Computed values

alpha-quartz silica (P3₂21, no. 154), N dopant on an O site (N_O), 16.7% N; PBEsol (remark: doubtful); change in cell volume per atom 2.409 %